{"formula": "LaAlTa2O8", "sg": "P2, No. 3", "xc": "HSE", "mean interatomic distance between tantalum and its 4 nearest neighbouring atoms [Å]": 1.930}
{"formula": "LaAlTaNbO8", "sg": "P2, No. 3", "xc": "HSE", "mean interatomic distance between tantalum and its 4 nearest neighbouring atoms [Å]": 1.966, "mean interatomic distance between niobium and its 4 nearest neighbouring atoms [Å]": 1.876}